Simulation summary

Q: What does HSE06 give for the (Vac_Al–Hᵢ) defect complex in θ-Al₂O₃ [C2/m, #12] (charge 0, spin 1, on the Al site with 4 O at a mean 1.77 Å, about C1 symmetry, nucleus: Al with 6 O at 1.85 to 2.02 Å, 1.9 Å from the atom with the most spin, mean of 2 alike) (remark: the isotropic part lacks core polarization)?
A: The smallest-magnitude principal value of the ²⁷Al hyperfine tensor is -10.8 MHz, the principal ²⁷Al hyperfine coupling of second-largest magnitude is -12.5 MHz and the principal ²⁷Al hyperfine coupling of largest magnitude is -12.7 MHz.

Q: What does HSE06 give for the (Y_Al–Nᵢ) defect complex in AlN (charge +1, spin 1, about C1 symmetry, nucleus: Al with 4 N at 1.84 to 1.88 Å, 2.75 Å from the atom with the most spin) (remark: the isotropic part lacks core polarization)?
A: The smallest-magnitude principal value of the ²⁷Al hyperfine tensor is 23.4 MHz, the principal ²⁷Al hyperfine coupling of second-largest magnitude is 23.8 MHz and the principal ²⁷Al hyperfine coupling of largest magnitude is 39.3 MHz.